Crystal, Space group, System, Functional, Remark, Result, measured
"clean, distorted cubic TaN(100) surface", -, "Ta atom (bonded to 5 Cl, and to N and 2 Ta of the surface) of intact adsorbed TaCl5, surface coverage 0.65 nm⁻²", r²SCAN ΔSCF on r²SCAN+rVV10 geometries, "not checked against measurements; the thin slab distorts; the surface is metastable, as it has a lower form; the slab is probably too thin, so it may be 0.4 eV off; less sure for a transition metal in a compound", "XPS chemical shift of Ta 4f7/2 vs. Ta bonded to 5 Cl in TaCl5(g) (adsorbate-free surface work function added) -6.80 eV; Ta 4f7/2 binding-energy shift excluding final-state relaxation, with the pre-adsorption surface work function added (reference: Ta bonded to 5 Cl in gas-phase TaCl5) -3.52 eV; final-state (FS) term of the Ta 4f7/2 CLS (ref. Ta bound to 5 Cl in TaCl5 gas, adsorbate-free surface WF added) -3.28 eV", -
N2O(ads) → NO(ads) + N(ads) on Mo(110) at a N(CH3)2 precoverage of 4.5 nm⁻², -, supercell area of 1.12 nm², harmonic transition-state theory on rev-vdW-DF2, "this method missed its lab check on clean surfaces' barriers; the layer rearranges into a higher form than its reference, and a lower one may exist; no saddle, as the path falls straight to the products", "log10 of the site-normalized backward rate constant in s⁻¹ at unit coverages, 300 °C -8.7", -
"fluorinated alpha-Al2O3(0001), 10.2 F/nm²", -, "reaction Al* + 3 F* + 2 NH3(g) → Al vacancy + AlF(NH2)2(g) + 2 HF(g) at a top Al atom (originally bonded to 3 F and 3 O), with surface reconstruction, 1.37 nm² surface cell", r²SCAN+rVV10, "this method missed its lab check on which materials etch; the surface has many rebuilt forms, and lower ones may exist", energy change of the overall reaction per etched atom 6.69 eV, -
zincblende zinc(II) selenide, -, "As at the Se position, q = -1", r2SCAN, -, average partial charge from Bader analysis of 4 zinc atoms 2.4 Å away from the defect center 0.70 e; average partial charge from Bader analysis of 11 selenium atoms 4.0 Å away from the defect center -0.80 e, -
C occupying one Si site near the interface between (11-20)-oriented 4H-SiC and its SiO2 overlayer, -, "d = 0.9 Å into 4H-SiC (interface 1), bonds to 3 C + 1 O", r2SCAN, one site in one model; one charge is only metastable; the same calculation in HSE06 missed its lab check, defect level (+1/0) above EV of 4H-SiC -0.50 eV; defect level (-1/-2) above EV of 4H-SiC 3.04 eV, -
low-cristobalite SiO2(101) (single-silanol coverage: 4.9 nm⁻²), -, "band of the scissor of SiH2 bonded to Cl and O (one mode per cell) at the reacting site after the step O-SiMe3* + SiH2Cl2 → O-SiH2Cl* + SiMe3Cl (earlier: SiMe3(NMe2) binds at O-H and loses NMe2 as HNMe2), 1.6 nm² surface cell", rev-vdW-DF2, not checked against measurements; the product may have lower forms, infrared intensity per cell for polarization perpendicular to the surface 33 km/mol, -
reaction H2* → 2 H* on Al-terminated θ-CuAl2(001) precovered with 21.9 H per nm², -, supercell area of 1.46 nm², RPBE//rev-vdW-DF2, "a stray imaginary mode, so a lower structure may lie near; the surface itself rearranges; the layer rearranges into a higher form than its reference, and a lower one may exist", "forward barrier Ea,fwd, referenced to the adsorbed reactant 1.63 eV", -
"hydroxylated monoclinic HfO2(001), with 7.6 bridging OH per nm²", -, "surface Hf atom (bonded to 6 O, and to O of the adsorbate; 1.1 Å below the adsorbate-free surface's top heavy atom) beside intact adsorbed RuO4, coverage 0.95 per nm²", HSE06 ΔSCF on r²SCAN+rVV10 geometries, "its lab check passed, but had no case like this; less sure for a transition metal in a compound", ΔBE(Hf 4f7/2) vs. the substrate peak 0.14 eV, -
ZnInGaO4, R3m, "Au on In's site, ordered model, neutral, 1e20 defects/cm³", HSE06 (partly with r²SCAN force constants) + T-matrix and Boltzmann transport, "the same calculation in r2SCAN missed its lab check; the real, disordered material conducts heat much less well", "κL (⊥ c, 300 K) 23.7 W/(m·K); c-axis lattice thermal conductivity κL at 300 K 15.9 W/(m·K)", -
Ag at the Σ7 (0001) twist grain boundary in hcp Ru, -, "substituting for Ru, 0.75 solute atoms per nm²", r2SCAN, -, nearest-neighbor Ag-Ru distance (shortest) 2.51 Å; Bader charge on the silver solute -0.11 e; expansion normal to the boundary relative to the clean boundary 0.02 Å, -
the reaction Ti(CH3CH(CH3)O)* → Ti(CH3CH(CH2)O)* + H* on Si/Ti-terminated Ti5Si3(0001), -, -, harmonic transition-state theory on RPBE//rev-vdW-DF2, the program warned about an electronic state, "log10 of the forward rate constant in s⁻¹ at 200 °C 4.1; log10 of the forward rate constant in s⁻¹ at 300 °C 5.5; log10 of the forward rate constant in s⁻¹ at 400 °C 6.6; log10 of the site-normalized backward rate constant in s⁻¹ at unit coverages, 300 °C -3.5", -
H3PO4-assisted hydrolysis of the Si–O bond in the SiO2 cluster model SiF3-OSiF3 in aqueous solution, -, "3 additional explicit water molecules, 1 M etchant, associative pathway, not the lowest path found", r²SCAN-D4/SMD//B3LYP-D4, "this method missed its lab check; rough, as a constrained structure stands in for a saddle; the vibrations don't confirm a saddle", Δ‡G at 25 °C (greatest increase from the reactants or any preceding local minimum) 29.7 kJ/mol, -
gaseous Si(NH2)(OMe), -, name: amido(methoxo)silicon, binary-encounter-Bethe (BEB) theory on Hartree-Fock orbitals with an ωB97M-V threshold, this method missed its lab check, peak value of the total electron ionisation cross-section Q_ion 9.90 Å², -
"freestanding ZrO2 membrane with (110) faces and 6 cation layers, derived from the tetragonal P42/nmc polymorph", -, "indexed in a 3.6 × 3.6 × 5.2 Å basis, double-sided HF adsorption, 2 per side per 26 Å² cell", r²SCAN+rVV10, not checked against measurements; the bare film is only metastable; it may have no barrier to the lower form; sensitive to the arrangement of H; only metastable, "ionisation potential shift relative to the clean slab (measured from the bulk valence band maximum, averaged over the two faces) -0.51 eV", -
transition state of the gas-phase ligand exchange Cu(P(CH3)3)(acac) + BH3 → CuH(P(CH3)3) + BH2OC(CH3)(CHC(CH3)(O)), -, singlet path; acac: acetylacetonate, ωB97X-D3(BJ), -, imaginary frequency magnitude 51 cm⁻¹; Hirshfeld group charge Q of the atoms originating from the first reactant 0.27 e, -
amorphous GaZnO_x (Ga/Zn = 1/5), -, "O atom (bonded to 2 Ga and 2 Zn; to 2 Ga and 1 Zn without the defect; 2.41 Å from the defect) at an O vacancy (charge +2; the missing O was bonded to 1 Ga and 3 Zn; nearest metals Ga at 2.0 Å, Zn at 2.1 Å, Zn at 2.6 Å, Zn at 2.7 Å and Ga at 3.2 Å)", LAK on r²SCAN geometries, such values missed their lab check; a learned potential made the glass, electric quadrupole coupling constant C_Q of the O-17 nucleus -3.84 MHz, -
amorphous InZnO_x (In/Zn = 1/2), -, "Zn atom (bonded to 4 O; 2.81 Å from the defect) at an O vacancy holding two H (charge +2; as one H on metal and a hydroxyl; the missing O was bonded to 2 In and 1 Zn; nearest metals Zn at 1.9 Å, In at 2.0 Å, In at 2.0 Å, In at 3.2 Å and Zn at 3.9 Å)", HSE06 on r²SCAN geometries, such values missed their lab check; a learned potential made the glass, nuclear quadrupole coupling constant C_Q of ⁶⁷Zn 24.7 MHz, -
Mg on Ga's site near the interface of amorphous Al2O3 on amorphous InGaZnO4, -, "0.2 Å into the amorphous InGaZnO4 from interface 2, at a site bonded to 5 O", HSE06, one site in one model; a metastable level; this method missed its lab check; includes rebonding, "E − EV of amorphous InGaZnO4 for the vertical 0 → -1 transition 3.32 eV; ionic relaxation energy in charge state -1 after a vertical transition from charge state 0 1.71 eV; total mass-weighted displacement, 0/-1 7.8 amu^½ Å", -
"hydroxylated wurtzite ZnO(0001), with 5.6 bridging OH per nm²", -, "surface O atom (bonded to 2 H and Zn; donating an H bond to O; 0.6 Å above the adsorbate-free surface's top heavy atom) beside intact adsorbed acetylacetone (enol), coverage 0.92 per nm²", r²SCAN ΔSCF on r²SCAN+rVV10 geometries, "the slab has an unscreened polarization field; the slab's own field lowers the top's lines by roughly 0.2 eV against the substrate's; at best metastable, as a reacted form is lower; a bond of the surface opens", "EB(O 1s) (adsorbate-free surface E_vac = 0, calibrated to one experimental line) 536.45 eV; ΔBE(O 1s) vs. the substrate peak 3.17 eV; initial-state contribution to the O 1s core-level shift relative to the substrate peak 1.41 eV", -
pre-reactive complex for gas-phase ligand exchange between InH2(CH3) and BH3 to form InH3 and BH2CH3, -, S = 0, ωB97X-D3(BJ), -, "S − ΣS(free reactants) at 298 K, 1 bar -142.7 J/(mol K); r_In–B (extra reactant–reactant bond) 2.40 Å; In–B Mayer BO (additional inter-reactant bond) 0.34; r_H–B (extra reactant–reactant bond) 1.28 Å; H–B Mayer BO (additional inter-reactant bond) 0.63; Hirshfeld group charge Q of the atoms originating from the first reactant 0.29 e", -
the transition state of the gas-phase abstraction Mo(N(CH3)2)4 + CH3 → Mo(CH3NCH2)(N(CH3)2)3 + CH4, -, doublet path, ωB97X-D3(BJ), -, C···H separation in the bond undergoing cleavage 1.48 Å; bond order (Mayer) of the C–H bond undergoing cleavage 0.37; length of the forming C–H bond 1.44 Å; Mayer's bond order for the nascent carbon-hydrogen bond 0.39, -
amorphous InGaO_x (In/Ga = 1/1), -, "O atom (bonded to 1 In and 2 Ga; 2.97 Å from the defect) at an O vacancy holding one H (charge +1; as H on metal; the missing O was bonded to 1 In and 2 Ga; nearest metals Ga at 1.6 Å, In at 2.1 Å, Ga at 2.1 Å, In at 3.5 Å and Ga at 3.7 Å)", LAK on r²SCAN geometries, such values missed their lab check; a learned potential made the glass, electric quadrupole coupling constant C_Q of the O-17 nucleus 5.05 MHz, -
amorphous GaZnO_x (Ga/Zn = 2/1), -, "O atom (neighbours Ga at 1.85 Å (which has 5 O), Ga at 1.86 Å (5 O), Zn at 1.87 Å (4 O)), pristine, quenched model 2, 1 eV broadening, energies calibrated against the measured ZnO peak", r²SCAN with a full core hole, such values missed their lab check; a learned potential made the glass, O K-edge XANES onset energy at σ = 0.25 Mb 532.65 eV; center of gravity of the O K-edge absorption from 528 to 548 eV 539.12 eV; O K-edge NEXAFS peak position (1st of 3) 535.4 eV; energy of the 2nd of 3 peaks in the O K-edge XANES 541.4 eV; O K-edge absorption peak energy (3rd of 3 peaks) 546.9 eV, -
4H-polytype SiC(11-20) otherwise covered by H, -, "reaction H(g) + CH3* → CH4(g) (abstraction by a radical) at a surface Si atom, neighbouring C site occupied by H, cell area 1.07 nm²", rev-vdW-DF2//r²SCAN+rVV10, not checked against measurements, "reactant adsorption energy (negative if bound) -0.03 eV; energy of the adsorbed products relative to the separated reactants, before desorption -1.30 eV; ΔE_des of the gaseous product 0.13 eV", -
amorphous phase of In-Ga-Zn-O with 1:4:1 cation stoichiometry, -, "Ga atom (neighbours O at 1.83, 1.85, 1.87 and 1.91 Å; nearest metal Ga at 3.19 Å; 2.42 Å from the defect) at interstitial H (charge +1; as a hydroxyl; nearest metals Ga at 2.3 Å, Zn at 2.3 Å, Ga at 2.4 Å, Ga at 2.5 Å and In at 2.8 Å)", HSE06 on r²SCAN geometries, such values missed their lab check; a learned potential made the glass, nuclear quadrupole coupling constant C_Q of ⁷¹Ga 20.4 MHz; EFG asymmetry parameter η 0.56, -
cobalt, #194, "(6-1-50) face, vicinal, unreconstructed, terrace plane: (10-10), terrace termination: short d12, edge termination: 2nd lowest PBEsol energy, min. CN: 5 (Co)", PBEsol, not checked against measurements, work function φ 4.6 eV, Co (phase not stated): work function 5 eV (typical literature value)
reaction Rh(C2H4)2Cp(g) + 5 NH3(g) → Rh(s) + 2 C2H4(g) + 5 HCN(g) + 15/2 H2(g), -, -, RPBE//rev-vdW-DF2, "this method missed its lab check, putting depositions too far uphill", ΔEel for the reaction 9.50 eV; reaction free energy at 200 °C with each gas at 1 bar 2.06 eV; reaction free energy at 300 °C with each gas at 1 bar 0.89 eV; reaction free energy at 400 °C with each gas at 1 bar -0.29 eV, -
Rh in place of one Al atom 2.5 Å below the Al/Sc-terminated Al3Sc(111) surface, -, -, BEEF-vdW on rescaled rev-vdW-DF2 geometries, the same calculation in rev-vdW-DF2 missed its lab check on pure metals, "energy to replace one aluminum atom with rhodium using the elemental solids as reservoirs -0.80 eV; E_seg (vs. equivalent site 4.9 Å deep, negative when this site is preferred) 0.13 eV", -
silicon vacancy (V_Si) in the vicinity of the Si(001)-Si4O5N2 interface, -, "1.0 Å inside Si, measured from interface 1, 1 O + 3 Si bonded", HSE06, one site in one model; a nearby site is lower; a lower state of another sort isn't counted; not converged with the cell's size; this method missed its lab check, effective correlation energy U_eff at charge state -1 0.08 eV, -
Fe(C6H4O2)3³⁻ ion in water solution, -, "octahedral, sextet, ligand bound by 6 phenolic O; ligand, in any protonation state: catecholate", ωB97M-V/SMD//B3LYP-D4 with no outer waters, -, "HOMO level -6.777 eV; LUMO energy level (E_LUMO, potentially a diffuse state) 0.576 eV; continuum-model energy of solvation -1427.8 kJ/mol; electric dipole moment with respect to the center of mass 0.10 D", -
O vacancy with added H near the amorphous HfO2/amorphous SiO2 interface (model 2), -, "within non-crystalline HfO2, 1.0 Å from interface no. 1", HSE06, one site in one model; the passivant doesn't stay bonded at the defect; a nearby site is lower; a lower state of another sort isn't counted; its depth differs with its charge; this method missed its lab check, "E(+3/+1) − EV, with EV of amorphous HfO2 2.83 eV", -
amorphous In-Zn oxide (In:Zn = 1:3), -, "O atom (bonded to 3 In and 1 Zn at 2.08 to 2.35 Å), defect-free, quenched sample 5", r2SCAN, such values missed their lab check; a learned potential made the glass, electric quadrupole coupling constant C_Q of the O-17 nucleus 2.10 MHz; EFG asymmetry parameter η 0.75, -